1. Q³ α-cristobalite SiO$_2$(101) surface (4.9 SiOH nm⁻²), band of the C-H stretch of CH2 bonded to two C (the lower in wavenumber of 2 such; one mode per cell) at the reacting site after the step Ru(chd)(CO)3 → Ru(chd)(CO)2* + CO (chd = 1,3-cyclohexadiene), 1.6 nm² cell: rev-vdW-DF2 (remark: such values missed their lab check in r2SCAN+rVV10; the product may have lower forms) harm. freq. 2904 cm^-1